Simulation summary

Crystal & Space group & System & Functional & Remark & Result \\
\hline
monoclinic HfO2 & P21/c & interstitial N, charge 0, spin 1/2, about C1 symmetry, nucleus: O with 3 Hf at 2.04 to 2.10 Å, 3.7 Å from the atom with the most spin & HSE06 & - & Fermi contact hyperfine coupling a_iso of ¹⁷O -1.95 MHz; electron–nuclear dipolar coupling constant T for ¹⁷O (A∥ = A_iso + 2T) -1.20 MHz; C_Q(¹⁷O) -1.07 MHz; EFG asymmetry parameter η 0.61; N↑ − N↓ in the atom's Voronoi cell 0.006 electrons; spin-up minus spin-down p occupation in the atom's PAW sphere 0.005 electrons \\
ZrHfO4 & Pc & O_i center, polar orthorhombic phase, Hf and Zr in alternate (001) planes, charge +1, spin 1/2, about C1 symmetry, nucleus: O with 2 Zr at 2.13 to 2.32 Å and 2 Hf at 2.15 to 2.23 Å, 2.57 Å from the atom with the most spin & PBEsol on HSE06 geometries & this charge is never the stable one & Fermi contact hyperfine coupling a_iso of ¹⁷O -3.30 MHz; electron–nuclear dipolar coupling constant T for ¹⁷O (A∥ = A_iso + 2T) -3.37 MHz; C_Q(¹⁷O) -1.09 MHz; N↑ − N↓ in the atom's Voronoi cell 0.019 electrons \\
alpha-quartz SiO2 & P3221 & P on Si's site next to P on Si's site, charge +1, spin 1/2, about C1 symmetry, nucleus: O with 1 P at 1.60 Å and 1 Si at 1.64 Å, 1.6 Å from the atom with the most spin & r²SCAN on HSE06 geometries & this charge is never the stable one; in a test radical the isotropic part was over 25% off the all-electron value & Fermi contact hyperfine coupling a_iso of ¹⁷O -113 MHz; electron–nuclear dipolar coupling constant T for ¹⁷O (A∥ = A_iso + 2T) -26.7 MHz \\
monoclinic Ga2O3 & - & Na_Ga center, charge -1, spin 1/2, on the Ga site with 6 O at a mean 2.00 Å, about C1 symmetry, nucleus: O with 2 Ga at 1.90 to 2.05 Å and 1 Na at 2.28 Å, with the most spin & r²SCAN on HSE06 geometries & in a test radical the isotropic part was over 25% off the all-electron value & Fermi contact hyperfine coupling a_iso of ¹⁷O -96.7 MHz; electron–nuclear dipolar coupling constant T for ¹⁷O (A∥ = A_iso + 2T) -116 MHz \\